Compound; Symmetry; Case; Theory; Remark; Result
rhombohedral Al₈C₃N₄; R3̄m; (101̄1) surface plane, top layer Al, then N, Al, C, Al, N, Al and C; r²SCAN; -; surface energy σ 1.59 J m⁻²
Bi2(SO4)3; R-3; (0001) surface, ending in Bi over 3 O; r²SCAN; -; Bi surface-atom displacement along the outward normal, referenced to the slab center -0.91 Å
cubic Ca₁₉In₈N₇; Fm3̄m; (110) surface plane, top layer 3 Ca (out of Ca₇N₂), then Ca₄N₂ (out of Ca₇N₂) and 2 In; r²SCAN; -; surface energy σ 0.96 J m⁻²
alpha-cobalt sulphate; -; (110) surface plane, top layer O, then S and 2 O; r2SCAN+U; -; O surface-atom displacement along the outward normal, referenced to the slab center -0.06 Å
tetragonal Ca₂Al(SO₄)₂ClF₂·4H₂O; I4/m; (100) surface plane, top layer 2 H (out of O₂H₂), then O, 2 O (out of O₂H₂) and 2 H, from the bulk band edges; HSE06; -; conduction band minimum below the vacuum level 1.11 eV
orthorhombic manganese aluminum (MnAl); Pmma; (101) surface plane, top layer Al, then Mn and Al; r²SCAN; -; surface energy σ 1.80 J m⁻²
SrLaGaO4; I4mm; Zr on La's site; r2SCAN with HSE06 band edges; further charges may be stable; "number of singly occupied orbitals in the +1 charge state 0.00; number of singly occupied orbitals in the 0 charge state 1"
tetragonal ordered PbZr₀.₅Ti₀.₅O₃; I4mm; interstitial Pb (Pbᵢ) diffusion, ion charge: 2, path: the easiest; r2SCAN on a learned potential's paths; -; migration energy 0.02 eV
BaGa2As2; P21/c; N on As's site, site 4e at 0.29 0.11 0.97; HSE06; -; "(0/2-) defect level above the top of the valence band 1.50 eV; (0/2-) defect level below the bottom of the conduction band 0.23 eV"
LaNiZn; P-62m; (0001) surface, ending in Ni2Zn3 over La3Ni and, on the other side, ending in La3Ni over Ni2Zn3; r²SCAN; -; "mean E_surf 1.24 J m⁻²; half the trace of the mean surface stress tensor (tensile positive) 1.0 N/m"
rhombohedral ScHfN₂; R3̄m; (101̄1) surface plane, top layer half a layer of Sc, then N; r²SCAN; -; direction-averaged surface stress (tensile positive) 0.9 N/m
tetragonal SrZn₁₁; I4₁/amd; (210) surface plane, top layer half a layer of Zn, then Zn and 3 Zn; r²SCAN; -; Zn surface-atom displacement along the outward normal, referenced to the slab center -0.23 Å
YNiSb; F-43m; (100) surface, ending in Ni over YSb and, on the other side, ending in YSb over Ni; r²SCAN; -; "mean E_surf 1.31 J m⁻²; half the trace of the mean surface stress tensor (tensile positive) 0.2 N/m"
tetragonal AgGa₃As₂Se₂; P4̄m2; F(Se) center; HSE06; -; "(+/-) defect level above the top of the valence band 0.70 eV; (+/-) defect level below the bottom of the conduction band 0.24 eV"
Zn₀.₅Pd₀.₅Cu; Pm3̄m; randomly mixed alloy; r²SCAN; The cell didn't keep the structure that is given, since its atoms lie 0.38 Å (rms) from their sites and it was strained by 12%, so its values are those of a distorted form; "average Pd–Cu bond length 2.64 Å; average Zn–Cu bond length 2.62 Å"
orthorhombic V₃GeC; Cmcm; (001) surface plane, top layer V, then C and, on the other side, top layer VGe, then V; r²SCAN; -; "mean E_surf 2.48 J m⁻²; half the trace of the mean surface stress tensor (tensile positive) 3.7 N/m"
orthorhombic K₂GeAs₂; Ibam; V(K) center; r2SCAN+rVV10 with HSE06 band edges; further charges may be stable; "number of singly occupied orbitals in the 0 charge state 1; number of singly occupied orbitals in the -1 charge state 0.00"
alpha-quartz silicon dioxide; P3₂21; C(Si)-N(O) complex; r²SCAN; -; "pair binding energy for C(Si)⁰ + N(O)⁰ ⇌ (C(Si)–N(O))⁰ (positive means attraction) 0.87 eV; pair binding energy for C(Si)⁰ + N(O)⁻ ⇌ (C(Si)–N(O))⁻ (positive means attraction) 0.74 eV"
Co3(BO3)2; Pnnm; (001) surface, ending in Co over 2 O, from the bulk band edges; HSE06; -; conduction band minimum below the vacuum level 1.91 eV
orthorhombic Hf₃O₃N₂; Cmcm; Hᵢ center, growth conditions giving the lowest defect formation energy; r2SCAN with HSE06 band edges; further charges may be stable; "defect formation energy of the +1 charge state for E_F at the valence band edge -1.29 eV; defect formation energy of the -1 charge state for E_F at the valence band edge 4.28 eV"
pyrite-type stannic oxide; -; C(O) center; HSE06; further charges may be stable; "(4+/3+) defect level above the top of the valence band 2.48 eV; (4+/3+) defect level below the bottom of the conduction band 0.09 eV; (3+/2+) defect level above the top of the valence band 2.52 eV; (3+/2+) defect level below the bottom of the conduction band 0.05 eV; (2+/+) defect level above the top of the valence band 2.54 eV; (2+/+) defect level below the bottom of the conduction band 0.02 eV"
C28H22N2O18Sm2; P-1; H vacancy, site 2i at 0.43 0.39 0.93; r2SCAN+rVV10 with HSE06 band edges; 4f levels left out; "(0/-) defect level above the top of the valence band 2.99 eV; (0/-) defect level below the bottom of the conduction band 1.07 eV"
tetragonal V₂Ru₃Zn; P4/mmm; (100) surface plane, top layer V₂Zn, then 3 Ru; r²SCAN; -; work function φ 3.87 eV
Na2Te2O5; C2/c; F on O's site, site 8f at 0.15 0.5 0.25, in the growth that favours it most; r2SCAN with HSE06 band edges; -; "defect formation energy of the +1 charge state for E_F at the valence band edge -1.10 eV; defect formation energy of the 0 charge state for E_F at the valence band edge 1.83 eV; defect formation energy of the -1 charge state for E_F at the valence band edge 4.22 eV"
trigonal BaCa₂Se₃; P3̄m1; (101̄1) surface plane, top layer half a layer of Se, then Ca, Se and Ba, from the bulk band edges; HSE06; -; conduction band minimum below the vacuum level 2.64 eV
monoclinic iron orthoniobate (FeNbO₄); C2/m; (010) surface plane, top layer FeNbO₄, then FeNbO₄; r2SCAN+U; -; magnetization integrated within the sphere around each topmost Fe atom 3.87 μ_B
cubic ordered Ga₀.₈₇₅Al₀.₁₂₅Sb; F4̄3m; Mg(Ga) center, 24g site at (0.0, 0.25, 0.25), under growth conditions most favorable to the defect; r2SCAN+rVV10 with HSE06 band edges; -; "defect formation energy of the 0 charge state for E_F at the valence band edge 0.80 eV; defect formation energy of the -1 charge state for E_F at the valence band edge 0.82 eV"
orthorhombic NbSn₂; Fddd; (001) surface plane, top layer 2 Sn, then Sn; r²SCAN; -; work function φ 4.79 eV
SrHf0.125Zr0.875O3; I4/mcm; random alloy; r²SCAN; The cell didn't keep the structure that is given, since the atoms of one kind of site moved 0.37 Å together, so its values are those of a distorted form; "average Hf–O bond length 2.08 Å; average Zr–O bond length 2.10 Å"
hexagonal Mn₆Ge₂B; P6̄2m; dilute solid solution of copper; r²SCAN; "it replaces Mn; with a chemical potential of -0.09 eV for the replaced atom"; solution enthalpy referenced to the pure solute element 0.51 eV
YSi2; P6/mmm; dilute Hf solute; r²SCAN; it replaces Y; "dissolution enthalpy under solute-saturated conditions 1.31 eV; volume change of the host lattice -9.0 Å³ per solute atom"
orthorhombic TiNiSi; Pnma; (001) surface plane, top layer Ni, then Si; r²SCAN; -; Ni surface-atom displacement along the outward normal, referenced to the slab center -0.22 Å